According to hybrid DFT (HSE06), W on the Si site in zircon (ZrSiO₄) (remark: spin-orbit coupling matters here, and is left out; less sure for a partly filled d or f shell; the carriers may be the host's own; a charge may not be stable; the host's gap may be too narrow) has a (4-/-) thermodynamic transition level above the valence band edge of 5.89 eV and a (4-/-) thermodynamic transition level below the conduction band edge of 0.56 eV.
According to optB88-vdW on rev-vdW-DF2 geometries, an ordered monolayer of the silanetriol C11H27NO3Si (O-H* + R-Si(OH)3 → O-Si(OH)2R* + H2O, R = 11-aminoundecyl) on OH-saturated 4H-SiC(0001), each outermost Si carrying one OH (2-molecule cell, 4.88 molecules/nm²) (remark: this kind of calculation missed its lab check; on the hexagonally stacked one of this polytype's two terraces; such changes were mostly too negative; the silanes aren't cross-linked; the uncoated slab has two close forms, which differ in work function) has a work function shift relative to the uncoated surface, from the vacuum potential step in the absence of band bending of 0.43 eV.
According to DFT-PBEsol, diffusion of the interstitial H along the coincidence interface of Si-terminated CoSi2(111) with β-Si3N4(0001) (surface cell ratio 4:1, misorientation 0°, ε1 = -1.2% and ε2 = -1.2% in Si₃N₄) (remark: the same calculation in r2SCAN missed its lab check; an idealized interface; depends on the coverage, as the cell is narrow) has a diffusion barrier along [1̄01] of 1.36 eV, a diffusion barrier along [12̄1] of 1.36 eV, a migration barrier along the easiest direction, referenced to bulk of 1.06 eV and a migration barrier in the easiest direction minus the bulk's, plus the segregation energy of -0.35 eV.
According to DD-PBE0 on HSE06 geometries, the vacancy-Y pair (V_O–Y_Hf) in hafnon (hafnium(IV) silicate) (q = 0, S = 1/2, approximate Cs symmetry) (remark: this charge is never the stable one) has a spin population summed over all Hf atoms of 0.05 electrons, a spin population summed over all O atoms of 0.32 electrons, a spin population summed over all Si atoms of 0.56 electrons and a spin population summed over all Y atoms of 0.07 electrons.
At the r2SCAN+rVV10 level, the etch step *OH + *OH → *O + H2O(g) (H2O forming from OH and a neighbouring OH; once the site has reacted with 2 HCl) on bare RuO2(110) (1.18 nm² cell) (remark: not checked against measurements; a better way to the gas may need less; r2SCAN+rVV10's magnetism here may be an artefact; the initial surface may have a lower form) shows a largest cumulative energy rise from any state to a later one on the reaction and desorption pathway of 3.18 eV.
At the DFT (r2SCAN) level, an O atom (bonded to 1 In, 1 Ga and 2 Zn; 3.22 Å from the defect) at an O vacancy holding two H (charge +2; as one H on metal and a hydroxyl; the missing O was bonded to 2 In and 2 Zn; nearest metals Zn at 1.9 Å, In at 2.2 Å, In at 2.5 Å, Zn at 2.6 Å and Ga at 3.3 Å) in a-In–Ga–Zn–O with cation ratio In:Ga:Zn = 1:1:2 (remark: not checked against measurements; a learned potential made the glass; without the cell's charged background, about 0.2 eV higher per unit of positive charge; with the core hole its sign may differ) shows an O 1s binding energy shift in the initial-state approximation, relative to the O mean in the pristine film of 0.25 eV and an initial-state O 1s core-level binding energy shift relative to the same atom in the defect-free structure of 0.07 eV.
According to DFT (r2SCAN), an O vacancy with added S near the interface of amorphous Al2O3 on amorphous InGaZnO4 (5.1 Å into the amorphous Al2O3 from interface 1) (remark: one site in one model; shallow levels aren't counted; the passivant doesn't stay bonded at the defect; the defect moves or rebonds away from this site; includes a wider rearrangement of the stack; a more oxidized form may be more stable) has a preferred charge state for a Fermi level at the valence band top of amorphous InGaZnO₄ of 6 e.
According to HSE06//r2SCAN+rVV10, the previously adsorbate-free (111) face of Cu₂O loaded with 2.4 HBr per square nanometer (1.24 nm² surface cell) (remark: a rebuilt layer, which a real surface needn't reach) has a shift of the vacuum level from the unmodified surface, relative to the potential deep in the slab of 0.43 eV.
At the r2SCAN+rVV10//rev-vdW-DF2 level, the reaction HF* → F* + H* on Si-terminated IrSi(011) (axes b < a < c) precovered with 10.2 F per nm² (surface cell area 1.57 nm²) (remark: the same calculation in rev-vdW-DF2 missed its lab check on clean surfaces' barriers; the surface itself rearranges; the layer rearranges into a lower form than its reference; an adsorbed state may be short-lived; the layer has a lower arrangement that the search missed; counts from the reactant's rearranged layer; the search may have missed a lower arrangement of the layer; may include a further rebuilding of the surface) shows a barrier height from the adsorbed reactant to the transition state of 0.76 eV.
According to hybrid DFT (HSE06), polar o-phase Hf₀.₅Zr₀.₅O₂ (Pca21, No. 29) with Se at an anion-site fraction of 6.25% (fully relaxed Hf₁₆Zr₁₆O₆₀Se₄ supercell, one special quasi-random structure) (remark: not checked against measurements) has an a of 5.310 angstrom, a lattice parameter b of 5.177 angstrom and a unit-cell edge c of 5.118 angstrom.
At the rev-vdW-DF2 level, a single Sb adatom on Si(100)-(2×1):H (1 H per Si dimer atom) (no reaction with the surface) (remark: the same calculation in r2SCAN+rVV10 missed its lab check; rests on an intact structure that is metastable against reacting with the surface) shows an energy gain on adsorption of an isolated atom, E(slab) + E(free atom) − E(adatom/slab) of 0.49 eV.
According to HSE06 on r2SCAN geometries, a Ga atom (bonded to 4 O; 2.94 Å from the defect) at interstitial H (charge +1; as a hydroxyl; nearest metals In at 2.6 Å, In at 2.7 Å, In at 2.7 Å, Zn at 2.9 Å and Ga at 2.9 Å) in a-In–Ga–Zn–O with cation ratio In:Ga:Zn = 5:1:6 (remark: such values missed their lab check; a learned potential made the glass; includes a lasting rearrangement of the glass) has a ⁷¹Ga quadrupole coupling constant (C_Q) of 26.1 MHz.